First-principles data

compound, symmetry, case, functional, remark, result
the aqueous cleavage of the Si-O bond of SiF3-OGe(OH)3 (a cluster model of SiGe's oxide) by H3PO4, -, "3 further explicit waters, etchant at 1 mol/L, associative path", B3LYP-D4/C-PCM, this method missed its lab check, Gibbs energy change at 25 °C on going from the structure at the foot of the ωB97M-V barrier to the one at its top 30.4 kJ/mol
wurtzite-structure GaN with 33.3% of its cation sites occupied by In, -, "(0001) film, equibiaxial strain +2%, one SQS realization, cell contents Ga32In16N48", r2SCAN, not checked against measurements, "static dielectric tensor component ε11 = ε22 at constant strain (3 ∥ c) 11.52; εzz (static, z ∥ c) at constant strain 12.35"
polar orthorhombic (Pca21) HfO2 with Ce on 6.25% of the cation sites, -, "(111) film at +2% biaxial strain, one quasi-random Hf30Ce2O64 cell, single domain, axis 1 the long one and 3 along the polarization as counted from fluorite", r2SCAN+rVV10, not checked against measurements, elastic constant C44 88 GPa; elastic constant C55 73 GPa; elastic constant C66 115 GPa
gas-phase H2 activation by PtCl2(CO)2 through oxidative addition to yield PtH2Cl2(CO)2, -, -, CCSD(T)//ωB97X-D3(BJ), "the same calculation in ωB97M-V missed its lab check on activation energies; its basis overbinds saddles with such heavy atoms, so the barrier is probably too low", activation enthalpy ΔH‡ at 298 K for the singlet pathway from isolated reactants 128.7 kJ/mol
AlN(10-10) slab with each top Al terminated by a single NH2 and each top N by a single H, -, "C atom (in C3H9AlNO; bonded to 3 H and C; one of 2 alike) of the adsorbed product of the step N-AlMe(OiPr)* + NH3 → N-Al(NH2)(OiPr)* + CH4 (earlier: AlMe2(OiPr) monomer binds at N-H and loses Me as CH4), surface concentration Γ = 1.08 nm⁻²", r2SCAN ΔSCF on r2SCAN+rVV10 geometries, not checked against measurements; the product may have lower forms, C 1s BE shift from gas-phase Al(CH3)2(OiPr) (reference atom: C bonded to 3 H and C) -0.93 eV; initial-state part of the C 1s shift (relative to C bonded to 3 H and C in gaseous AlMe2(OiPr)) 0.15 eV; final-state (screening) part of the C 1s shift (relative to C bonded to 3 H and C in gaseous AlMe2(OiPr)) -1.08 eV
indium gallium zinc oxide, No. 10, "Hf–O defect pair (Hf(In)–O(i)), Ga and Zn ordered in rows, charge +2, spin 1/2, on the In site with 6 O at a mean 2.19 Å, about Cs symmetry, nucleus: O with 1 Zn at 2.00 Å and 3 In at 2.14 to 2.18 Å, 3.95 Å from the atom with the most spin, mean of 2 alike", DD-PBE0 on HSE06 geometries, -, "isotropic ¹⁷O hyperfine constant A_iso -3.11 MHz; oxygen-17 anisotropic hyperfine constant b, defined by A∥ = a + 2b -3.21 MHz; ¹⁷O quadrupolar coupling constant CQ 0.94 MHz; Voronoi spin population of the atom 0.017 electrons"
cyclo[C(C(C)(CH3))CHCHC(CH3)CHCH](ads) on Ru(0001), -, -, RPBE//rev-vdW-DF2, the same calculation in rev-vdW-DF2 missed its lab check, formation energy w.r.t. CH4(g) + H2(g) 10.64 eV
a free-standing (011) film of 8 cation layers cut from polar orthorhombic (Pca21) HfO2, -, "polar axis c, with 1 × (F⁻ added on the positive face and H⁺ added on the negative face) per 37 Å² cell", HSE06 on r2SCAN+rVV10 geometries, not checked against measurements, "surface energy γ (mean of both faces, relative to the crystal and free HF at 0 K) 1.00 J/m2; total energy referenced to the bulk monoclinic (P21/c) crystal and isolated HF molecules at T = 0 K 362.5 meV per cation; E_rel of the parent crystal (reference: bulk monoclinic P21/c) 72.4 meV per cation"
"amorphous mixed oxide of indium, gallium and zinc in the atomic proportions 2:3:1", -, "H atom (of a hydroxyl; nearest O at 0.981 and 1.86 Å; its O has In at 2.15 Å (which has 6 O), In at 2.24 Å (6 O), In at 2.39 Å (5 O)) at interstitial H (charge +1; as a hydroxyl; nearest metals Ga at 2.6 Å, In at 2.6 Å, Ga at 2.7 Å, In at 2.8 Å and In at 3.0 Å)", HSE06 on r2SCAN geometries, "such values missed their lab check, which had only other elements; a learned potential made the glass", ²H quadrupole coupling C_Q (eQV_zz/h) 0.245 MHz; quadrupolar asymmetry parameter ηQ 0.03
reaction AlCpI2* → AlI2* + (Cp)* on Al/Ni-terminated NiAl(110), -, -, harmonic transition-state theory on optB88-vdW//rev-vdW-DF2, the same calculation in rev-vdW-DF2 missed its lab check on barriers, "log10 of the forward rate coefficient in s⁻¹ at 200 °C 7.1; log10 of the forward rate coefficient in s⁻¹ at 300 °C 7.8; log10 of the forward rate coefficient in s⁻¹ at 400 °C 8.3; lg(k_rev/s⁻¹) at 300 °C, site-normalised, unit coverages 10.1; log10 γ at 300 °C, γ = reaction probability per gas-surface collision 0.0"
gaseous antimony triiodide (SbI3), -, "Sb atom (bonded to 3 I), in the isolated-molecule limit", HSE06 ΔSCF on r2SCAN+rVV10 geometries, "its lab check passed, but lacked some of these elements; its calibration, in a metal, may not carry over", "EB(Sb 3d5/2) (E_vac = 0, calibrated to one experimental line) 536.68 eV"
reaction Mo((CH3)3CN)2Cl2* + Al* → Mo((CH3)3CN)2Cl* + AlCl* on Mo(110), -, -, harmonic transition-state theory on RPBE//rev-vdW-DF2, "the barrier may be far too high, as the path may not begin at the reactant's lowest pose; an earlier saddle may be higher", "log10 of the forward rate coefficient in s⁻¹ per surface site at 200 °C, for unit coverages of the reactants 2.3; log10 of the forward rate coefficient in s⁻¹ per surface site at 300 °C, for unit coverages of the reactants 4.1; log10 of the forward rate coefficient in s⁻¹ per surface site at 400 °C, for unit coverages of the reactants 5.4; lg(k_rev/s⁻¹) at 300 °C, site-normalised, unit coverages 1.4"
gaseous SnH3(vinyl), -, name: trihydrido(vinyl)tin, B2GP-PLYP-D3(BJ)//ωB97X-D3(BJ), not checked against measurements, vertical IE 10.16 eV; first adiabatic ionization energy (cation relaxes to a rearranged structure) 7.69 eV
reaction Nb(CH3)3Cl2(g) + Si3H8(g) → NbSi2(s) + SiCl2(g) + 5/2 H2(g) + 3 CH4(g), -, -, ωB97M-V with measured sublimation enthalpies and rev-vdW-DF2's formation energy of the solid, this method missed its lab check, reaction enthalpy ΔH at T = 298 K -4.39 eV
InP (F-43m) at a substitutional C doping level of 7.3×10²⁰ cm⁻³ (In-site dopant fraction x = 3.7%), -, "dopants: neutral and periodic, lattice: undoped r2SCAN+rVV10, site symmetry: 3m", r2SCAN, "not checked against measurements; another form is close in energy, and other methods may prefer it", average linear lattice strain if the cell were allowed to relax -0.614 %; linear lattice strain per unit dopant concentration -8.45 Å³; theoretical change in Eg due only to the lattice strain from the dopants 0.108 eV
wolfram, No. 229, "isolated 0.9 nm thick (110) slab, number of atomic layers N = 4", RPBE on rescaled r2SCAN geometries, -, "electronic density of states at the Fermi energy, N(EF) 0.695 states/(eV atom)"
surface reaction CH3CH2OH(ads) + Cl(ads) → CH3CH2O(ads) + HCl(ads) on Rh(111), -, -, rev-vdW-DF2, "a lower path, on which other bonds change too, may exist", "dTS(O-H), breaking bond 2.78 Å; TS H···Cl distance (bond formation) 1.32 Å; magnitude of the imaginary frequency at the transition state in the rigid-slab approximation 183 cm-1; net Bader charge of the adsorbate at the transition state -0.40 e; change in forward activation energy on including zero-point energy -0.23 eV"
gaseous HfCpCl2⁺, -, "singlet, cation of: dichloro(cyclopentadienyl)hafnium", ωB97X-D3(BJ), -, Hirshfeld charge q(Hf) 0.88 e; Hirshfeld partial charge on the cyclopentadienyl (Cp) ligand 0.33 e; Hirshfeld charge on each Cl atom -0.10 e
clean (111) facet of Cu, -, "reaction C5H9O2* + H2 → tBuCOOH + H* at a full inhibitor layer of pivalic acid (bound by tBuCOOH → C5H9O2* + ½ H2; 3.4 per nm²), surface cell area 1.48 nm², p = 10 Pa", transition-state theory on rev-vdW-DF2//r2SCAN+rVV10, r2SCAN+rVV10 missed its lab check on layers' densities and losses, "Arrhenius activation energy referenced to the adsorbed state at 250 °C 0.61 eV; log10[k(250 °C)/s⁻¹] for the adsorbed precursor state reacting 6.0; log10 kr (reverse reaction, kr in s⁻¹) at 250 °C 8.8; log10 of the reactive sticking coefficient at 250 °C -8.0"
CHC adsorbed on I-precovered Ir(111) with 3.9 I atoms per nm², -, surface cell area 1.03 nm², rev-vdW-DF2, -, Bader net charge Q_ads -0.48 e; work function shift upon adsorption 0.09 eV; highest harmonic vibrational frequency of the adsorbate 3129 cm-1
Sc3Ni2Si3, No. 63, "structure optimized with r2SCAN, axes chosen so that c > b > a", HSE06 + Boltzmann transport with a constant mean free path, not checked against measurements, "transverse orbital magnetoresistance Δρ/ρ at Bλ = 100 T nm (averaged over three axes) 0.49 %; transverse orbital magnetoresistance Δρ/ρ at Bλ = 1000 T nm (averaged over three axes) 17 %; longitudinal orbital MR (three-axis average, field × mean free path = 100 T nm) 0.16 %; longitudinal orbital MR (three-axis average, field × mean free path = 1000 T nm) 3.9 %"
Si0.5Ge0.5(100)-2×1 capped with one H per dimer atom, -, "etch step (*Ge)(*GeH)(*Si)SiH + HF(g) → (*Ge)(*GeH)(*Si)SiF + H2(g) (HF replacing H), one Si at the site coordinated before the step to H at 1.49 Å, Si at 2.36 Å and Ge at 2.40 and 2.45 Å, 1.22 nm² simulation cell", r2SCAN+rVV10, one random arrangement of the alloy, "r(Si-F) at the TS, bond formed 2.02 Å; H-H distance at the transition state (a bond that the reaction forms) 0.94 Å; interatomic F-H distance in the activated complex (bond cleaved by the reaction) 1.26 Å; interatomic Si-H distance in the activated complex (bond cleaved by the reaction) 1.71 Å; ν_imag of the transition state (lower bound) 993 cm-1"
gas-phase reaction HfCpCl3 + Si(NH2)4 → Hf(NH2)Cl3 + Si(NH2)3(cyclo[CHCHCHCHCH]), -, second reactant: a molecular model of an amino group; surface modeled: silicon nitride, transition-state theory with Eckart tunneling on ωB97M-V//ωB97X-D3(BJ), "not checked against measurements; another of the model's groups binds in the highest saddle, which may lie too low", log10(k∞/cm³ molecule⁻¹ s⁻¹) at 100 °C -29.5; log10(k∞/cm³ molecule⁻¹ s⁻¹) at 200 °C -26.8; log10(k∞/cm³ molecule⁻¹ s⁻¹) at 300 °C -25.1; log10(k∞/cm³ molecule⁻¹ s⁻¹) at 400 °C -23.9
"surface reaction CoI2_ads → CoI_ads + I_ads on CoAl(110), Al/Co termination", -, -, harmonic transition-state theory on r2SCAN+rVV10//rev-vdW-DF2, "the same calculation in rev-vdW-DF2 missed its lab check on barriers; the energy of spin polarization is rev-vdW-DF2's; the program warned about an electronic state; may be too high, as its change with spin is borrowed; the slab's lower magnetic state isn't used", "lg(k_rev/s⁻¹) at 300 °C, site-normalised, unit coverages 7.0"
"dissociative electron ionisation of an isolated HfF(NH3) molecule into HfF⁺, neutral NH3 and 2 outgoing electrons", -, -, CCSD(T)//ωB97X-D3(BJ), not checked against measurements, thermochemical threshold at 0 K 8.07 eV
amorphous In-Ga-Zn oxide (In:Ga:Zn = 3:1:2), -, "O atom (bonded to 2 In and 2 Zn; 3.21 Å from the defect) at an O vacancy holding one H (charge +1; as H on metal; the missing O was bonded to 3 In; nearest metals In at 2.1 Å, In at 2.2 Å, In at 2.6 Å, Zn at 3.3 Å and Zn at 3.5 Å)", r2SCAN, "not checked against measurements; a learned potential made the glass; without the cell's charged background, about 0.2 eV higher per unit of positive charge; with the core hole its sign may differ", "O 1s BE shift (initial state only) vs. mean O BE of the defect-free film -0.04 eV; initial-state contribution to the O 1s binding energy shift, referenced to the same atom with no defect present 0.06 eV"
α-quartz SiO2(0001) with 9.7 geminal silanols per nm², -, "etch step (*O)2SiF2 + H2O(g) + H2O(g) → (*O)SiF2(OH) + *OH + H2O(g) (H2O breaking the Si-O back bond, with a second H2O as the proton's relay), 1.44 nm² cell", transition-state theory on HSE06-D3(BJ)//r2SCAN+rVV10 with a CCSD(T) cluster correction, r2SCAN+rVV10 missed its lab check on barriers, log10(k/s⁻¹) for barrier crossing from the adsorbed state at 25 °C -17.3; log10(k/s⁻¹) for barrier crossing from the adsorbed state at 250 °C -5.8; log10(k/s⁻¹) for barrier crossing from the adsorbed state at 600 °C 0.3
entrance-channel complex of the gas-phase WOF4 + BH3 → WH(BH2O)F4 addition, -, S = 0, ωB97M-V//ωB97X-D3(BJ) (ωB97X-V for some structures), not checked against measurements, relative enthalpy ΔH at 298 K (isolated reactants taken as zero) -43.0 kJ/mol
Al/Ir-terminated IrAl(110) with one Ir atom 2.3 Å below the surface replaced by Mo, -, -, rev-vdW-DF2, -, height h of Mo above the top atoms of the bare surface -2.06 Å; off-site relaxation distance of molybdenum 0.30 Å; distance from the molybdenum atom to its nearest iridium neighbor 2.50 Å; distance from the molybdenum atom to its nearest aluminum neighbor 2.62 Å; Bader charge on Mo -0.32 e; greatest distance moved by a host atom 0.29 Å
an isolated pair of neutral K and Ag atoms, -, "lowest electronic state found, spin-unrestricted", scalar-relativistic ωB97M-V, unlike r2SCAN's, net number of unpaired electrons at 0.4 Å 2; net number of unpaired electrons at 0.45 Å 2
β-gallium sesquioxide, No. 12, "H–O defect pair (H(i)–O(i)), charge -1, atom: O with 1 H at 0.99 Å, 3 Ga at 1.90 to 2.14 Å and 4 O at 2.29 to 2.39 Å, part of the defect", r2SCAN ΔSCF, such values missed their lab check, O 1s core-level binding energy shift relative to the average over O sites in the perfect crystal -0.85 eV; initial-state O 1s binding-energy shift with respect to the O site average in the pristine crystal -1.42 eV; ΔEB(O 1s) due to final-state effects (vs. site-averaged O in the pristine host) 0.57 eV
hafnium(IV) carbide, No. 225, "H at a vacancy trap on the C sublattice, H adjacent to 6 Hf", r2SCAN, -, energy quantum of the softest of the three localised hydrogen vibrations with the host held fixed 92 meV; ħω_2 of H in the frozen host (ω1 ≤ ω2 ≤ ω3) 92 meV; vibrational quantum hν of H in a rigid host (stiffest of three modes) 92 meV